r2SCAN+rVV10//rev-vdW-DF2 run on NH₃* + O* → NH₂* + OH* step on the (10-15) surface of Ru (remark: not checked against measurements) finished: reaction energy (each species adsorbed separately) = -0.21 eV
optB88-vdW//rev-vdW-DF2 run on reaction MoCp2Cl2* + B* → MoCp2Cl* + BCl* on Mo(110) (remark: this method puts whole depositions too far uphill) finished: reaction energy (each species adsorbed separately) = -2.42 eV